Calculated properties

[binary-encounter-Bethe (BEB) theory on G0W0 levels//ωB97X-D3(BJ)] gaseous PH2(NiPr2), name: (diisopropylamino)phosphine (remark: this method missed its lab check): peak total electron-impact ionisation cross-section = 24.6 Å²
[binary-encounter-Bethe (BEB) theory on G0W0 levels//ωB97X-D3(BJ)] gaseous SiH3Br, name: bromosilane (remark: this method missed its lab check): peak total electron-impact ionisation cross-section = 8.77 Å²
[binary-encounter-Bethe (BEB) theory on G0W0 levels//ωB97X-D3(BJ)] gaseous Nb(OH)4, name: tetrahydroxoniobium (remark: not checked against measurements): peak total electron-impact ionisation cross-section = 13.7 Å², electron kinetic energy at the ionisation cross-section peak (E_peak) = 87 eV
[binary-encounter-Bethe (BEB) theory on Hartree-Fock orbitals with an ωB97M-V threshold] gaseous InO2, name: indium dioxide (remark: this method missed its lab check): peak total electron-impact ionisation cross-section = 6.91 Å²
[binary-encounter-Bethe (BEB) theory on Hartree-Fock orbitals with an ωB97M-V threshold] gaseous Se(SH), name: (sulfanyl)selenium (remark: this method missed its lab check): peak total electron-impact ionisation cross-section = 8.15 Å²
[binary-encounter-Bethe (BEB) theory on G0W0 levels//ωB97X-D3(BJ)] gaseous Sn(NH2), name: amidotin (remark: this method missed its lab check): peak total electron-impact ionisation cross-section = 8.00 Å²
[binary-encounter-Bethe (BEB) theory on Hartree-Fock orbitals with an ωB97M-V threshold] gaseous PbF, name: lead monofluoride (remark: this method missed its lab check; too low, as an outer core shell is left out): peak total electron-impact ionisation cross-section = 4.87 Å²
[binary-encounter-Bethe (BEB) theory on G0W0 levels//ωB97X-D3(BJ)] gaseous HfH2Cl, name: chlorodihydridohafnium (remark: not checked against measurements): peak total electron-impact ionisation cross-section = 9.57 Å², electron kinetic energy at the ionisation cross-section peak (E_peak) = 62 eV